Calculated properties

LAK with a full core hole on r2SCAN geometries predicts that an O atom (of a hydroxyl; neighbours Zn at 2.13 Å (which has 5 O), In at 2.21 Å (5 O), In at 2.49 Å (6 O); H at 0.970 Å; 0.97 Å from the defect) at interstitial H (charge +1; as a hydroxyl; nearest metals Zn at 2.4 Å, Zn at 2.5 Å, In at 2.6 Å, In at 2.8 Å and Ga at 3.3 Å) in InGaZnO4 quenched into the amorphous state at 3 K ps⁻¹ (remark: such values missed their lab check; a learned potential made the glass) has an O K-edge XAS onset shift vs. the same atom in the defect-free structure of 2.15 eV and a shift in the center of gravity of the O K-edge absorption relative to the same atom without the defect of 0.74 eV.